Computed values

Q: What does SevenNet-l3i5 (machine-learned potential) give for Br_{C} in CGaMo₂ MAX phase (1/8 substitution)?
A: The ΔE_sub is 3.88 eV.

Task: estimate the PBEsol result for Al_{Nb} in NbO (Pm-3m) (1/12 substitution).
Answer: ΔE_sub 0.84 eV

Task: estimate the PET-OMat-S (machine-learned potential) result for Ca_{Cu} in stannite-type Cu₂HgSnTe₄ (1/8 substitution).
Answer: ΔE_sub -1.85 eV

Q: What does r2SCAN give for Ag_{Sr} (6-fold site) in O₅SiSr₃ (P4/ncc) (1/12 substitution)?
A: The ΔE_sub is 6.53 eV.

Q: What does HSE06 give for Nb substituting for Hf in HfZr3WC5 (R3m) (1 in 4) (remark: doubtful: it includes the strain energy of another functional's geometry)?
A: The ΔE_sub is 0.55 eV.

Q: What does PET-OMat-S (machine-learned potential) give for Sb_{Ru} in AlN₂RuTi₄ (P-6m2) (1/4 substitution)?
A: The ΔE_sub is -0.06 eV.

Q: What does HSE06 give for Ti substituting for Zr in Tl2ZrS3 (P21/m) (1 in 4) (remark: doubtful: it includes the strain energy of another functional's geometry)?
A: The ΔE_sub is 1.22 eV.

Task: estimate the HSE06 result for Sb_{Sn} (8-fold site) in Rh₅Sn₃ (Cmmm) (1/12 substitution).
Answer: ΔE_sub 0.01 eV

Task: estimate the PBEsol result for Fe_{Sc} in CSc₂ (P-3m1) (1/18 substitution).
Answer: ΔE_sub 1.39 eV

Q: What does PBEsol give for Pt substituting for Ir in TiIrCo6 (P4/mmm) (1 in 4)?
A: The ΔE_sub is 0.01 eV.

Q: What does HSE06 give for O_{F} in F₆PdSr (R-3) (1/24 substitution) (remark: doubtful: it includes the strain energy of another functional's geometry)?
A: The ΔE_sub is 3.09 eV.

Q: What does rev-vdW-DF2 give for Mo substituting for Nb in a sheet of PdNb2Te6 (1 in 6) (remark: doubtful: it includes the strain energy of another functional's geometry)?
A: The ΔE_sub is 1.10 eV.

Q: What does MACE-MPA-0 (machine-learned potential) give for Au_{Pb} in beta-O₂Pb (P4₂/mnm) (1/8 substitution)?
A: The ΔE_sub is 3.37 eV.

Q: What does r2SCAN give for Hf_{Ca} (next to 3 Ca, 1 Mg and 12 Pd) in Ca₃MgPd₈ (R3m) (1/12 substitution)?
A: The ΔE_sub is 0.90 eV.

Q: What does r2SCAN give for Hf substituting for Ta in Ta2Si (I4/mcm) (1 in 16)?
A: The ΔE_sub is -0.19 eV.

Task: estimate the HSE06 result for Ta substituting for Nb (site 1 of 2) in NbC (P63/mmc) (1 in 24) (remark: doubtful: it includes the strain energy of another functional's geometry).
Answer: ΔE_sub -0.01 eV

Q: What does AM05 give for Pt substituting for Au (next to 2 Au, 2 In and 3 Sn) in Au4InSn2 (Pbam) (1 in 16) (remark: doubtful: it includes the strain energy of another functional's geometry)?
A: The ΔE_sub is -0.36 eV.

Q: What does PET-OMAD-S (machine-learned potential) give for Cd_{In} (site 4 of 4) in Ca₂In₉La (P4/mmm) (1/18 substitution)?
A: The ΔE_sub is 0.18 eV.

Task: estimate the PBEsol result for Nb_{Cu} in delafossite CuLaO₂ (1/8 substitution) (remark: doubtful: two programs disagree under PBEsol).
Answer: ΔE_sub 1.44 eV

Task: estimate the HSE06 result for As_{Si} (site 4 of 5) in CSi₄ (C2) (1/32 substitution) (remark: doubtful: it includes the strain energy of another functional's geometry).
Answer: ΔE_sub 1.68 eV

Q: What does PBEsol give for Se substituting for O (next to 1 Ti and 3 Zn) in Zn2TiO4 (P4322) (1 in 16)?
A: The ΔE_sub is 3.64 eV.

Q: What does PBEsol give for Se substituting for O in Y2BiO2 (I4/mmm) (1 in 10)?
A: The ΔE_sub is 6.03 eV.

Task: estimate the LDA result for Br_{I} in IO₆RbSr₂ (R-3) (1/4 substitution) (remark: doubtful: it includes the strain energy of another functional's geometry).
Answer: ΔE_sub 2.91 eV

Q: What does HSE06 give for Zr_{Ca} in CaCu₂O₃ (Pmmn) (1/8 substitution) (remark: doubtful: it includes the strain energy of another functional's geometry)?
A: The ΔE_sub is -3.34 eV.